Simulation summary

TlAsSe2 (space group P21/c) was studied in r2SCAN meta-GGA, where its net magnetization equals 0.0 μB per atom.
CrHf<sub>15</sub>N<sub>8</sub> (space group #44) was studied in r2SCAN meta-GGA, where its net magnetization equals 0.0 μB per atom.
Within r2SCAN meta-GGA, Pd<sub>4</sub>Cu<sub>5</sub> (space group #139) is found to have a net magnetization of 0.0 μB per atom.
SrAg<sub>2</sub>SiSe<sub>4</sub> (space group #23) was studied in HSE06 hybrid DFT, where its net magnetization equals 0.0 μB per atom.
Within r2SCAN meta-GGA, Cs4TlBi3 (space group Pmm2) is found to have a net magnetization of 0.0 μB per atom.
Within r²SCAN+rVV10, Hg<sub>3</sub>VO<sub>2</sub>F<sub>6</sub> (space group #166) (remark: the magnetic order is undecided) is found to have a net magnetization of 0.1 μB per atom.
NaPd<sub>6</sub>As<sub>4</sub> (space group #187) was studied in r2SCAN meta-GGA, where its net magnetization equals 0.0 μB per atom.
Lu7Y8RuO16(O2)8 (space group Cm) was studied in PBE0 (remark: the magnetic order is undecided), where its net magnetization equals 0.1 μB per atom.
AgCdGaSe<sub>3</sub> (space group #8) was studied in HSE06 hybrid DFT, where its net magnetization equals 0.0 μB per atom.
MgCd5 (space group P-62m) was studied in r2SCAN meta-GGA, where its net magnetization equals 0.0 μB per atom.
SmFe₂Co₂B (space group Cmm2) was studied in r2SCAN meta-GGA (remark: 4f moments left out), where its net magnetization equals 0.0 μB per atom. When SmFe2Co2B (P6/mmm) is measured, the saturation moment per atom is 1 μB.
Zr<sub>3</sub>SnO<sub>7</sub> (space group #4) was studied in r2SCAN meta-GGA, where its net magnetization equals 0.0 μB per atom.
Bi<sub>7</sub>HfSb<sub>24</sub>S<sub>48</sub> (space group #8) was studied in r²SCAN+rVV10, where its net magnetization equals 0.0 μB per atom.
α-SrSiO3 (space group C2/c) was studied in HSEsol, where its net magnetization equals 0.0 μB per atom.
Sc3CuSi2 (space group Pnma) was studied in r2SCAN meta-GGA, where its net magnetization equals 0.0 μB per atom.
Within r²SCAN+rVV10, K<sub>4</sub>Bi<sub>2</sub>O<sub>5</sub> (space group #2) is found to have a net magnetization of 0.0 μB per atom.
Zn<sub>7</sub>ReO<sub>8</sub>(O<sub>2</sub>)<sub>4</sub> (space group #1) was studied in r2SCAN meta-GGA (remark: the magnetic order is undecided), where its net magnetization equals 0.0 μB per atom.
Within r2SCAN meta-GGA, scheelite-type KRuO<sub>4</sub> is found to have a net magnetization of 0.0 μB per atom.
NbMn<sub>2</sub>P<sub>12</sub> (space group #15) was studied in r²SCAN+rVV10, where its net magnetization equals 0.0 μB per atom.
Within HSE06 hybrid DFT, Ti<sub>2</sub>VO<sub>4</sub> (space group #43) is found to have a net magnetization of 0.1 μB per atom.
CsCa(CO<sub>3</sub>)F (space group #189) was studied in r2SCAN meta-GGA, where its net magnetization equals 0.0 μB per atom.
Within r2SCAN meta-GGA, NpRuGa₂ (space group P2₁/m) is found to have a net magnetization of 0.9 μB per atom.
Within r²SCAN+rVV10, Tl2HgSiTe4 (space group I-42m) is found to have a net magnetization of 0.0 μB per atom.
CsPr<sub>2</sub>Ag<sub>3</sub>Te<sub>5</sub> (space group #63) was studied in r²SCAN+rVV10 (remark: 4f moments left out), where its net magnetization equals 0.0 μB per atom.